Simulation summary

1. a-InGaZnO4 cooled at a rate of 270 × 10¹² K/s, O atom (bonded to 3 In and 1 Zn; 2.80 Å from the defect) at interstitial H (charge -1; as H on metal; nearest metals In at 1.8 Å, Zn at 2.0 Å, Zn at 2.5 Å, Ga at 3.2 Å and Zn at 3.2 Å): r2SCAN (remark: not checked against measurements; a learned potential made the glass; usually not the lowest form at this charge; includes a lasting rearrangement of the glass; without the cell's charged background, about 0.2 eV higher per unit of positive charge; with the core hole its sign may differ) initial-state O 1s binding-energy shift (relative to its element's mean in the defect-free film) -0.30 eV, initial-state O 1s binding-energy shift (relative to the same atom without the defect) -0.02 eV